First-principles data

Q: What does r2SCAN give for Li4RhIn in P21/m?
A: The formation energy per atom is -0.26 eV per atom.

Task: estimate the r2SCAN result for Ti3HfN4 in Cmmm.
Answer: density 7.80 g/cm³, E_hull (compound itself excluded from the hull) 31 meV/atom, E_coh 6.86 eV per atom and DOS at the Fermi level 0.41 per eV per atom

Q: What does r2SCAN give for Sr8CaHg7S16 in P-1?
A: The ε∞ (r2SCAN) is 5.18.

Q: What does r2SCAN+rVV10 give for CdSbP in Pna2_1?
A: The mean atomic volume is 28.6 Å3/atom.

Q: What does r2SCAN+rVV10 give for zinc-blende GaSb in F-43m?
A: The density is 5.58 g/cm³ and the E_coh is 3.11 eV per atom.
Experiment gives it a density of 5.6 g/cm³ (zincblende, 300 K) and a cohesive energy of 2.96 eV per atom (heats of formation).

Task: estimate the the study of a defect in HSE06 (with r2SCAN's lattice and size correction) result for Cu on Zn's site in MgZnO2 in P3m1.
Answer: HSE06 donor charge transition level below the conduction band minimum 3.11 eV, defect acceptor charge transition level (CTL) relative to EV from the HSE06 hybrid functional 3.10 eV and HSE06 energy separation between the deepest defect level and the nearest band edge 0.44 eV

Task: estimate the r2SCAN result for alpha-Pt12Si5.
Answer: mean atomic volume 14.8 Å3/atom

Q: What does a hydrogen-like model (on r2SCAN's band mass) give for Al in an interstitial position in Ag3Ge5P6 in I-43m (remark: a hydrogen-like estimate)?
A: The defect donor level below the conduction band edge is 0.01 eV.

Q: What does r2SCAN give for the (1 0 1) surface of BiAgS in Pnma?
A: The surface energy γ is 0.29 J/m^2.

Q: What does r2SCAN+rVV10 give for TcIn31Te16S32 in P1?
A: The formation energy per atom is -0.59 eV per atom.

Q: What does r2SCAN give for the (101) surface of RaNb2O6 in P21/c?
A: The surface energy γ is 0.87 J/m^2.

Task: estimate the r2SCAN+rVV10 result for BaIrAs in P213.
Answer: formation energy per atom -0.92 eV per atom

Q: What does r2SCAN give for NiSi26C27 in F-43m?
A: The magnetic moment is 0.00 μB/atom.

Q: What does r2SCAN give for MnGa7B8F32 in P1?
A: The density is 2.96 g/cm³, the E_hull (compound itself excluded from the hull) is 61 meV/atom and the E_coh is 4.72 eV per atom.

Task: estimate the r2SCAN+rVV10 result for InLuO3 in Ibca.
Answer: density 8.36 g/cm³, E_hull (compound itself excluded from the hull) 30 meV/atom and E_coh 6.04 eV per atom
As measured, InLuO3 (P63cm) has a density of 8.3 g/cm³.

Task: estimate the r2SCAN result for InAu2Th2 in P4/mbm.
Answer: magnetic moment 0.00 μB/atom

Task: estimate the r2SCAN result for PdAs2 in Pnnm.
Answer: density 7.53 g/cm³, E_hull (compound itself excluded from the hull) 22 meV/atom, E_coh 3.60 eV per atom and DOS at the Fermi level 0.26 per eV per atom
In the lab, PdAs2 (pyrite, Pa-3) shows a density of 7.94 g/cm³ (298 K).

Task: estimate the HSE06 result for MgNb2O4 in Pbcm.
Answer: calculated bandgap energy 2.04 eV

Task: estimate the r2SCAN result for Be2Ir5Zr3 in P4/mbm.
Answer: formation energy per atom -0.97 eV per atom

Task: estimate the r2SCAN result for BeAg2SiO4 in I-4.
Answer: mean atomic volume 11.1 Å3/atom

Q: What does r2SCAN give for the (001) surface of Na4ThMo4O16 in I41/a?
A: The surface energy γ is 0.46 J/m^2.

Task: estimate the HSE06 result for AlAgP2Se6 in C2.
Answer: calculated bandgap energy 2.02 eV
When AlAgP2Se6 (monoclinic) is measured, the band gap is 2.42 eV.

Task: estimate the r2SCAN result for a neutral O vacancy in pyrochlore LHO in Fd-3m (in the oxygen-rich limit).
Answer: defect formation enthalpy ΔHf 6.88 eV

Q: What does HSE06 give for dicalcium diarsenate in P-1?
A: The calculated minimum direct energy gap is 5.47 eV.